First-principles data

barium titanate [P4mm], tetragonal perovskite structure, in shear on (010) along [100], other stresses relaxed
functional: r²SCAN
remark: in r2SCAN the structure is unstable, or nearly so, even before it's strained
ε_⊥ (normal to the slip plane) at shear strain γ = 1.4%: 0.0 %
ε_⊥ (normal to the slip plane) at shear strain γ = 3.5%: 0.1 %
ε_⊥ (normal to the slip plane) at shear strain γ = 7%: 0.3 %
ε_⊥ (normal to the slip plane) at shear strain γ = 10.5%: 0.8 %
ε_⊥ (normal to the slip plane) at shear strain γ = 14%: 1.5 %
ε_⊥ (normal to the slip plane) at shear strain γ = 17.5%: 2.7 %

indium gallium zinc oxide [R3m], Ti(Zn) defect
functional: DD-RSH-CAM
remark: a further charge may be stable; this method missed its lab check
upper limit of the stable charge-state range: 2 e
lowest stable charge state: 0.00 e

gas-phase dissociative ionization e⁻ + SiF2(OiPr) → SiF(OiPr) + F⁺ + 2 e⁻
functional: r2SCAN-D4//ωB97X-D3(BJ)
remark: not checked against measurements
minimum energy thermochemically required for the reaction at 0 K: 22.29 eV

Al [Fm-3m], Ru on Al's site
functional: GGA-PBEsol
remark: this method missed its lab check
relaxation volume ΔV_rel: -10.2 Å³
slope of the defect formation energy versus biaxial strain in the (111) plane (tensile positive): 58 meV/%
formation energy change per unit tensile strain under [100] uniaxial stress: 16 meV/%

amorphous In-Ga-Zn oxide (In:Ga:Zn = 2:1:1), O atom (bonded to 2 In, 1 Ga and 1 Zn; 3.42 Å from the defect) at an O vacancy holding one H (charge -1; as H on metal; the missing O was bonded to 2 In and 2 Zn; nearest metals Zn at 1.5 Å, In at 2.1 Å, In at 2.2 Å, Zn at 2.4 Å and In at 3.4 Å)
functional: HSE06 on r2SCAN geometries
remark: such values missed their lab check; a learned potential made the glass; it may ionize in a larger cell; metals trap two of the electrons, and in HSE06 such forms are almost never as stable as charge +1
¹⁷O quadrupolar coupling constant C_Q: -3.86 MHz

gas-phase protolysis Pt(CH3)3Cp + CH3OH → Pt(CH3O)(CH3)2Cp + CH4
functional: r2SCAN-D4//ωB97X-D3(BJ)
remark: the same calculation in ωB97M-V missed its lab check on activation energies
ΔH‡ (298 K, singlet path, vs. separated reactants): 146.7 kJ/mol

reaction SiH2I2(g) + SiH4(g) → SiH3SiH2I(g) + HI(g)
functional: transition-state theory with Eckart tunneling on PBE0-D3(BJ)//ωB97X-D3(BJ)
remark: not checked against measurements
log10(k_∞/cm³ molecule⁻¹ s⁻¹) at 100 °C: -37.4
log10(k_∞/cm³ molecule⁻¹ s⁻¹) at 200 °C: -32.2
log10(k_∞/cm³ molecule⁻¹ s⁻¹) at 300 °C: -28.7
log10(k_∞/cm³ molecule⁻¹ s⁻¹) at 400 °C: -26.2

wz-ZnO with Hf and compensating vacancies on 2.08% and 2.08% of the cation lattice sites, respectively, stress-free, Zn46HfO48 SQS supercell, one configuration
functional: r2SCAN+rVV10
average effective coordination number of Zn: 4.0
average first-shell bond length of Zn: 1.965 Å
average effective coordination number of Hf: 4.7
average first-shell bond length of Hf: 2.022 Å
average effective coordination number of O: 3.9
average first-shell bond length of O: 1.967 Å